Simulation summary

When the (110) facet of VW₃Cr₄ (space group P4/mmm, #123) (4.2 Å thick layer) is calculated with HSEsol (remark: doubtful: it includes the strain energy of another functional's geometry), the specific surface energy is 3.86 J/m².
We ran GGA-PBEsol on the (100) facet of Ba₂Bi (space group I4/mmm, #139) (5.2 Å thick layer) and found that its specific surface energy is 0.35 J/m².
When the (001) surface of TiBi4 (space group C2/c) (6.8 Å film) is calculated with HSE06 (remark: doubtful: it includes the strain energy of another functional's geometry), the specific surface energy is 0.18 J/m².
When the (001) facet of ScIrGa₂ (space group P2₁/m, #11) (4.8 Å thick layer) is calculated with BEEF-vdW (remark: doubtful: it includes the strain energy of another functional's geometry), the specific surface energy is 1.21 J/m².
When the (101̄0) facet of MgCd₂S₃ (space group P3̄m1, #164) (6.5 Å thick layer) is calculated with HSE06, the specific surface energy is 0.86 J/m².
We ran r²SCAN on the (11-20) surface of BaLa2Co (space group R-3m) (6.0 Å film) and found that its specific surface energy is 0.56 J/m².
When the (010) facet of Ta₃Mo (space group Immm, #71) (4.6 Å thick layer) is calculated with HSE06 (remark: doubtful: it includes the strain energy of another functional's geometry), the specific surface energy is 2.83 J/m².
When the (112̄0) facet of PtAg₂Cu₃ (space group R3m, #160) (8.1 Å thick layer) is calculated with EAM (force field), the specific surface energy is 1.56 J/m².
When the (112̄0) facet of AuCu₃Sn₂Bi₂ (space group P3m1, #156) (4.3 Å thick layer) is calculated with HSE06 (remark: doubtful: it includes the strain energy of another functional's geometry), the specific surface energy is 0.59 J/m².
We ran r²SCAN on the (010) facet of RuCoNi (space group Pmm2, #25) (8.9 Å thick layer) (remark: doubtful: it includes the strain energy of another functional's geometry) and found that its specific surface energy is 2.74 J/m².
When the (100) facet of FePt₂Ni (space group I4̄m2, #119) (5.6 Å thick layer) is calculated with EAM (force field), the specific surface energy is 2.53 J/m².
We ran GGA-PBEsol on the (100) facet of BaAu₂Ga₂ (space group I4/mmm, #139) (4.5 Å thick layer) and found that its specific surface energy is 0.85 J/m².
We ran GGA-PBEsol on the (010) facet of PbCdSn₂Te₄ (space group C2/m, #12) (6.6 Å thick layer) and found that its specific surface energy is 0.42 J/m².
We ran HSE06 on the (010) surface of La8CuSn2 (space group P-1) (12.9 Å film) (remark: doubtful: it includes the strain energy of another functional's geometry) and found that its specific surface energy is 0.89 J/m².
When the (010) surface of Ta3W2Mo (space group Cmmm) (13.6 Å film) is calculated with r²SCAN, the specific surface energy is 2.99 J/m².
We ran WC on the (100) facet of Cd₂Zn₃S₃Se₂ (space group Imm2, #44) (4.0 Å thick layer) (remark: doubtful: it includes the strain energy of another functional's geometry) and found that its specific surface energy is 0.43 J/m².